DFT results

When the band of the symmetric Si-C stretch of CH3 bonded to Si (mixed with the symmetric Si-O stretch of O bonded to two Si; one mode per cell) at the reacting site before the step O-SiMe3* + SiH2Cl2 → O-SiH2Cl* + SiMe3Cl (earlier: SiMe3(NMe2) binds at O-H and loses NMe2 as HNMe2) on α-cristobalite SiO₂(101) surface with 4.9 single silanol groups per nm² (simulation cell of 1.6 nm²) is calculated with r2SCAN+rVV10 (remark: such values missed their lab check in r2SCAN+rVV10; less sure, as it couples to atoms that were held), the harmonic frequency is 600 cm-1 and the harmonic freq. (deuterated, H → D) is 545 cm-1.
We ran GGA-PBEsol on the band of the bend of OH bonded to two Zn (mixed with the bend of OH bonded to Ga; the higher in wavenumber of 2 such; one mode per cell) at the reacting site before the step O-H* + O-AlMe2* → (O)2AlMe* + CH4 (earlier: AlMe3 monomer binds at O-H and loses Me as CH4) on amorphous InGaZnO₄ with a surface OH density of 6.9 nm⁻² (simulation cell of 1.2 nm²) (remark: such values missed their lab check in r2SCAN+rVV10; one small patch, and a learned potential made the glass) and found that its harmonic frequency is 884 cm-1.
We ran HSE06 at r2SCAN's lattice on the Mg_Si–Si_C pair in 4H-silicon carbide (4H polytype, charge +3, Cs symmetry, local vibrational mode: the 3rd highest of 4, mostly of atoms other than the defect's Si, in a phonon gap) (remark: its lab check passed, but had no case like this) and found that its harmonic vibrational frequency is 674 cm-1.
We ran r2SCAN+rVV10 on a gain peak (mostly the antisymmetric deformation of CH3 bonded to N; the lower in wavenumber of 2 such) in the infrared difference spectrum (after less before, reacting groups only, field normal to the surface, 20 cm-1 line width) of the step Ge-H* + Hf(NMe2)4 → Ge-Hf(NMe2)3* + HNMe2 on H-passivated Ge(111) surface with one H bonded to each top-layer Ge (simulation cell of 1.2 nm²) (remark: the product may have lower forms) and found that its harmonic frequency is 1466 cm-1.
We ran r2SCAN+rVV10 on a loss peak (mostly the O-H stretch of hydrogen-bonded OH bonded to two Hf) in the infrared difference spectrum (after less before, reacting groups only, field normal to the surface, 20 cm-1 line width) of the step O-H* + O-HfCl3* → (O)2HfCl2* + HCl (earlier: HfCl4 binds at O-H and loses Cl as HCl) on amorphous HfO₂ with a surface OH density of 6.7 nm⁻² (simulation cell of 1.2 nm²) (remark: such values missed their lab check in r2SCAN+rVV10; one small patch, and a learned potential made the glass; the product may have lower forms) and found that its harmonic frequency is 2540 cm-1.
We ran PBEsol at r2SCAN's lattice on the B_Ga–V_Ga pair in gallium nitride (GaN) (charge -1, C1 symmetry, local vibrational mode: the highest of 6 found about its light atoms) and found that its harmonic vibrational frequency is 824 cm-1.
We ran GGA-PBEsol on the band of the antisymmetric C-H stretch of CH2 bonded to C and Zn (mixed with the antisymmetric C-H stretch of CH3 bonded to C; one mode per cell) at the reacting site after the step ZnEt2 → ZnEt* + Et* on clean Ru(0001) surface (simulation cell of 1.0 nm²) (remark: such values missed their lab check in r2SCAN+rVV10; the product may have lower forms) and found that its harmonic frequency is 3015 cm-1.
When the C_N–V_N pair in aluminum nitride (AlN) (charge +2, Cs symmetry, local vibrational mode: the only one) is calculated with r²SCAN (remark: may lie within the host's longitudinal optical band), the harmonic vibrational frequency is 925 cm-1.